diiron nickel tetraoxide (Pma2) by r2SCAN+U -> K_0 190 GPa [observed: NiFe2O4 (spinel, Fd-3m): bulk modulus 182 GPa]
Br1 Gd1 H1 (R-3m) by r2SCAN+rVV10 -> K_0 33 GPa
Co1 Fe6 Ge1 (R-3m) by r2SCAN -> energy lowering from the most stable collinear to a spiral spin structure 0.0 meV per magnetic atom, proportion of the spin-twist energy penalty cancelled by competing interactions 20 %, spin-spiral turn angle between the closest neighbors that turn, measured from collinear alignment 0.00 deg, magnitude of the spin-spiral wave vector q 0 ° per nm
Ba1 C3 Mg2 Y2 (P1) by r2SCAN -> mean atomic volume 22.1 Å^3/atom